Q: What does TM give for cubic AgCu (#227) (remark: doubtful: it includes the strain energy of another functional's geometry)?
A: The formation energy from the elements is 0.1 eV per atom.

Q: What does HSE06 give for monoclinic ordered Mg0.25Zn0.75Se0.5S0.25Te0.25 (#8)?
A: The theoretical density is 4.554 g cm⁻³, the mean NN distance is 2.458 Å, the lattice parameter a is 8.215 Å, the b-axis length is 8.212 Å, the unit-cell edge length c is 5.816 Å and the lattice parameter β (conventional cell) is 90.49 degrees.

Q: What does MS-PBEl give for Ti6N (Cmmm)?
A: The mean density of states in a window of roughly ±0.2 eV centred on EF is 0.690 states/eV per atom.

Task: estimate the r2SCAN result for HfMoGe (Pnma) (+1.5% biaxial strain in the (100) plane).
Answer: lattice parameter a 6.894 Å, b-axis length 3.583 Å, unit-cell edge length c 8.440 Å, theoretical density 11.06 g cm⁻³, mean NN distance 2.641 Å and shortest Mo–neighbor distance in the first coordination shell 2.582 Å

Task: estimate the r2SCAN result for monoclinic ordered Ba0.5Ca0.5Mg2SbBi (#8).
Answer: Ba–neighbour distance averaged over the 6 closest atoms 3.471 Å and Ca–neighbour distance averaged over the 6 closest atoms 3.398 Å

Q: What does r2SCAN give for trigonal Ba3Fe2PbSe9 (#164)?
A: The V/N is 28 Å3/atom.

Q: What does LDA give for tetragonal Au2CuFe (#123)?
A: The net spin moment is 0.7 μB per atom.

Task: estimate the HSE06 result for trigonal Ag3Ca2 (#164).
Answer: V/N 27 Å3/atom

Q: What does r2SCAN give for tetragonal Cl4Cs2F2Se (#139) (under uniaxial strain of +1.5% in the [110] direction)?
A: The lattice parameter a is 7.166 Å, the unit-cell edge length c is 10.26 Å, the theoretical density is 3.306 g cm⁻³, the mean NN distance is 2.520 Å, the shortest Se–neighbor distance in the first coordination shell is 1.914 Å and the maximum distance from Se to its first-shell neighbors is 1.914 Å.

Task: estimate the HSE06 result for TiZr5C3 (R3).
Answer: calculated bandgap energy 0.0 eV

Task: estimate the optPBE-vdW result for tetragonal Cu6SbY (#123).
Answer: mean density of states in a window of roughly ±0.2 eV centred on EF 0.509 states/eV per atom

Task: estimate the LAK result for orthorhombic ordered AlP0.25As0.75 (#38) (external pressure of 4 GPa).
Answer: V/N 22 Å3/atom

Q: What does EAM (force field) give for tetragonal Cu4Ni (#87) (-2.4% isotropic strain within the (001) plane) (remark: without LO-TO splitting)?
A: The highest Γ-point phonon frequency is 259 cm-1.

Q: What does HISS give for GdSc5TeO12 (P1)?
A: The V/N is 12 Å3/atom.

Task: estimate the HSE06 result for rhombohedral KSbSe2 (#166).
Answer: calculated minimum direct band gap 1.708 eV

Task: estimate the RPA@r²SCAN result for trigonal HInSnSr (#156).
Answer: formation energy from the elements -0.4 eV per atom

Q: What does HSE06 give for Ta2Pd (P4/nmm) (+0.75% shear strain between [001] and [100])?
A: The calculated bandgap energy is 0.0 eV.

Q: What does HSE06 give for orthorhombic Cu3O5Sr2 (#65) (remark: doubtful: it relaxed to a cell whose proportions differ from the given one's by over 8%)?
A: The formation energy from the elements is -1.4 eV per atom.

Task: estimate the MACE-MPA-0 (machine-learned potential) result for LaLu2Y3Bi6 (C2/m).
Answer: V/N 32 Å3/atom

Task: estimate the LDA result for monoclinic BFS (#11).
Answer: formation energy from the elements -1.6 eV per atom

Task: estimate the PBEsol result for cubic Ag3Ga (#221) (-1.6% isotropic strain within the (111) plane).
Answer: mean density of states in a window of roughly ±0.2 eV centred on EF 0.305 states/eV per atom, ⟨vF⟩ 11.44 10⁵ m/s, strain energy 5.247 meV atom⁻¹ and average in-plane stress (tensile positive) -3.134 GPa

In experiments on Au2Ti (I4/mmm), a = 3.419, c = 8.514 Å (C11b).
Q: What does r2SCAN give for tetragonal Au2Ti (#139)?
A: The lattice parameter a is 3.433 Å, the unit-cell edge length c is 8.586 Å, the theoretical density is 14.50 g cm⁻³, the mean NN distance is 2.808 Å, the shortest Au–neighbor distance in the first coordination shell is 2.808 Å and the maximum distance from Au to its first-shell neighbors is 2.882 Å.

Task: estimate the HSE06 result for tetragonal CuLaSr2 (#99) (remark: doubtful).
Answer: ⟨vF⟩ 2.227 10⁵ m/s

Task: estimate the HSE06+BSE result for tetragonal Ca2CrMoO8 (#119).
Answer: lowest direct exciton binding energy 2.763 eV